DFT results

| compound | space group | case | functional | remark | γ_surf [J/m^2] |
|---|---|---|---|---|---|
| (010)-oriented orthorhombic cesium metazirconate surface | #64 | - | r2SCAN+rVV10 | - | 0.25 |
| (001)-oriented monoclinic Cs2Sc3O2N2 surface | #11 | - | r2SCAN+rVV10 | - | 0.08 |
| (310)-oriented monoclinic ScTi2Ir3 surface | #12 | - | GGA-PBEsol | - | 1.77 |
| CaZnF4 | I41/a | (112) surface | r²SCAN | - | 0.62 |
| (001)-oriented tetragonal ordered Mg0.75Cd0.25Te surface | #115 | - | r²SCAN | - | 0.37 |
| (001)-oriented tetragonal CaYNiGa2Si surface | #119 | no spin | r²SCAN | - | 0.51 |
| (10-1)-oriented monoclinic Cu3Al4O8 surface | #14 | - | r2SCAN+U | - | 1.26 |
| (31-2)-oriented monoclinic Ag3Au8 surface | #12 | - | r²SCAN | - | 0.89 |
| (111)-oriented orthorhombic RuIrSn8 surface | #21 | - | r²SCAN | - | 0.69 |
| (130)-oriented orthorhombic Ni2PdIrO8 surface | #35 | - | r²SCAN | - | 1.23 |
| TbCrSi | P-62m | (11-21) surface | r²SCAN | - | 1.41 |
| (111)-oriented monoclinic Cd16Zn15InPTe31 surface | #8 | - | r²SCAN | - | 0.28 |
| (11-21)-oriented hexagonal La3Mg3Ni2Ga surface | #189 | no spin | GGA-PBEsol | - | 0.98 |
| NaCaPd8Al2 | P4/nmm | (001) surface | r²SCAN | - | 1.12 |
| (0001)-oriented rhombohedral Sb4Te7 surface | #166 | - | r2SCAN+D4 | - | 0.16 |
| CsBaCaH3S | P4/nmm | (112) surface | r²SCAN | perhaps lowered by a distortion | 0.06 |